DFT results

Within r²SCAN+rVV10, a free-standing (011) slab of nonpolar orthorhombic (Pbcn) ZrO2 with 3 cation layers (clean slab, indexed to a 5.0 × 5.6 × 5.2 Å bulk cell) (remark: not checked against measurements; the Pbcn crystal isn't quite a minimum; the film left that phase as it relaxed, and what it became depends on the search) is found to have a surface excess stress per side of the slab, parallel to the 5.03 Å cell axis (negative if compressive) of -1.33 N/m, a half the slab's total excess 2D stress perpendicular to the 5.03 Å lattice vector (tensile positive) of -1.18 N/m and an abs. excess shear stress (per face, along the 5.03 Å cell axis) of 0.34 N/m.